Calculated properties

Ni5PtSn2 (I4/mmm) / r²SCAN / calculated band gap 0.00 eV
Ca2AgGa2 (P4/mbm) / r²SCAN / average volume per atom 23.4 Å3/atom
Ti2Pt9Sn (P4/mmm) / r²SCAN / average Bader charge of Ti 1.71 e / average Bader charge of Pt -0.51 e / average Bader charge of Sn 1.17 e
Ba3Pd2P2 (Immm) / r2SCAN+rVV10 / main component V_zz of the EFG tensor at P -3.52 ×10²¹ V/m² / quadrupole asymmetry parameter for phosphorus 0.85
Ba3GdScS6 (R-3c) / r2SCAN+rVV10 / S 3p PDOS per atom integrated over occupied states 5.1 / occupied S 3p band center relative to the valence band maximum -1.49 eV
Mn6O7F5 (P1) / HSE06 / maximum absolute local magnetic moment on Mn (atomic-sphere integration) 3.35 μ_B
Sc2CSb (R-3m) / r²SCAN / Sc 3d PDOS per atom integrated over occupied states 1.8 / C 2p PDOS per atom integrated over occupied states 3.5 / DOS-weighted average of E − E_F over occupied C 2p states -2.29 eV / Sb 5s PDOS per atom integrated over occupied states 1.7 / DOS-weighted average of E − E_F over occupied Sb 5s states -9.69 eV / Sb 5p PDOS per atom integrated over occupied states 3.6
Li4PbPdO6 (C2) / r²SCAN / calculated band gap 2.23 eV